GGA-PBEsol gives the band of the antisymmetric deformation of SiH3 bonded to Ge (2 modes per cell) at the reacting site after the step SiH4(g) → SiH3* + H* (at the two atoms of one dimer (bare Si and bare Ge)) on Si (001) (2×1 phase, H-capped elsewhere) (cell covering 2.4 square nanometres) (remark: not checked against measurements; the product may have lower forms) an IIR per cell (E ⊥ surface) of 1.5 km/mol.